Computed values

Co(acac)2 adsorbed on Si-terminated CoSi2(111) precovered with 4.7 I per nm², 1.49 nm² cell, acac: acetylacetonate by r2SCAN+rVV10//rev-vdW-DF2 (remark: the same calculation in rev-vdW-DF2 missed its lab check on clean surfaces; may be bound too weakly, as this method favours another spin) → chemisorption or physisorption energy (negative if bound) -0.82 eV